Crystal & Space group & Theory & Remark & Magnetic moment per atom [μ_B/atom] \\
\hline
Sr2ZrGeO6 & I4/m & SCAN & - & 0.00 \\
Hf3Os2Au2 & R3 & DFT (r2SCAN) & - & 0.00 \\
HfAl4C4 & P-6m2 & DFT (r2SCAN) & - & 0.00 \\
YAsP4 & P21/m & DFT (r2SCAN) & - & 0.00 \\
NaSn2I4Br & Cmcm & DFT (r2SCAN) & - & 0.00 \\
RbIn3Ta3WO12 & R-3m & DFT (r2SCAN) & - & 0.00 \\
BiCu16Hg8Si7Te31I & Cm & DFT (r2SCAN) & - & 0.00 \\
GeSiS3 & P-1 & r²SCAN+rVV10 & - & 0.00 \\
MgAl6SiAs8 & P-42m & DFT (r2SCAN) & - & 0.00 \\
chalcopyrite beryllium silicon nitride & - & HSE06+D3 & - & 0.00 \\
CuSb & P21/m & DFT (r2SCAN) & - & 0.00 \\
As2SeS2 & P21/c & r²SCAN+rVV10 & - & 0.00 \\
Li60AuNb11O60 & P2/m & DFT (r2SCAN) & - & 0.00 \\
Cu4GeO6 & C2 & r²SCAN+U+rVV10 & - & 0.00 \\
Hf4TeO10 & P-1 & DFT (r2SCAN) & - & 0.00 \\
Ni8RuPt7 & P4/mmm & DFT (r2SCAN) & - & 0.72 \\
TiNbNi6 & Pmm2 & DFT (r2SCAN) & - & 0.00 \\
La4Al3O10 & I4/mmm & DFT (r2SCAN) & - & 0.00 \\
Cs2LuF5 & Cmcm & DFT (r2SCAN) & - & 0.00 \\
Al3AsS3 & Pmm2 & r²SCAN+rVV10 & - & 0.00 \\
KY4In2N3 & R-3m & DFT (PBEsol) & - & 0.00 \\
AgInGeS4 & Pna21 & DFT (r2SCAN) & - & 0.00 \\
FePtP6 & C2/m & BEEF-vdW & - & 0.00 \\
Ra2CePtO6 & P-3m1 & r²SCAN+U & - & 0.00 \\
Zr5Pd4CuSn5 & Imm2 & DFT (r2SCAN) & - & 0.00 \\
Ca8Ge11OsO32 & C2/m & DFT (r2SCAN) & the magnetic order is undecided & 0.00 \\
Pr3Tb3Al2Br6 & Fmmm & r²SCAN+rVV10 & 4f moments left out & 0.00 \\
Co5Ni & P-62m & DFT (r2SCAN) & - & 1.58 \\
Er3WN3 & P4/nmm & DFT (r2SCAN) & 4f moments left out & 0.00 \\
Mg8PdCd7Si16P32 & P-4 & r²SCANh & - & 0.00 \\
Ag7Zr4O12 & P31m & DFT (r2SCAN) & - & 0.00 \\
FePd2 & P-3m1 & DFT (r2SCAN) & - & 1.27 \\